r2SCAN+U run on BaCrNa₂O₄ in I-42m, No. 121 finished: nearest-neighbour Cr–O distance = 1.78 angstrom, nearest-neighbour Na–O distance = 2.26 angstrom, nearest-neighbour Ba–O distance = 2.81 angstrom
r²SCAN run on Mg₄PdZn₂ in R-3m, No. 166 finished: nearest-neighbour Mg–Zn distance = 2.69 angstrom, nearest-neighbour Mg–Pd distance = 2.76 angstrom